r²SCAN gives hexagonal Zn3TlPAs2 in #187 an average volume per atom of 21.7 A^3/atom. revTPSS predicts that cubic FeSe2 in #205 (remark: doubtful) has an electronic density of states near the Fermi level (within about 0.4 eV) of 0.125 states/eV per atom. PBEsol gives Mg4SeTe3 in P-4m2 a hole conductivity effective mass (directional harmonic mean) of 0.445 mₑ, a shear modulus (VRH average) of 12.26 GPa, a VRH Young's modulus of 33.28 GPa, an elastic stiffness constant C11 of 59.68 GPa and an elastic stiffness constant C12 of 24.33 GPa. r²SCAN gives cubic TiTe in #216 a net magnetization of 1.00 μB/atom. PBEsol gives tetragonal RuFe2Pd in #123 (at p = 6 GPa) (remark: doubtful) a lattice parameter a of 2.989 Å, a unit-cell parameter c of 5.636 Å, a mass density of 10.52 g/cc, a nearest-neighbor distance averaged over all atoms of 2.528 Å, a minimum first-shell distance around Pd of 2.566 Å and a first-shell Pd bond distance (max.) of 2.989 Å. HSE06@PBE predicts that CuAu-ordered Ga0.5Al0.5As in #115 has a theoretical bandgap of 1.75 eV. PBE predicts that hexagonal AgBiO2 in #194 (remark: doubtful: it includes the strain energy of another functional's geometry) has an energy difference ΔE with respect to the P4mm phase of -179.2 meV per atom. PBE+SOC gives MoSb in P-6m2 an electronic density of states near the Fermi level (within about 0.2 eV) of 0.511 states/eV per atom and a mean carrier speed at the Fermi energy of 4.931 10⁵ m/s. PET-OMat-S (machine-learned potential) predicts that FeCo2S4 in C2/m has a bulk modulus B_0 of 82 GPa. PET-OMat-S+D3(BJ) (machine-learned potential) gives rhombohedral ZnSiN2 in #160 (+2.4% biaxial strain parallel to (0001)) (remark: without LO-TO splitting) an ω_max(Γ) of 977 1/cm. WC gives trigonal ordered Mg0.5Zn0.5O in #156 (+2% biaxial strain parallel to (0001)) a strain energy per atom of 3.604 meV per atom and a mean in-plane stress (negative in compression) of 1.100 GPa. PBE predicts that a sheet of HfSSe has a lowest zone-center optical phonon frequency (negative if imaginary) of 106.3 1/cm.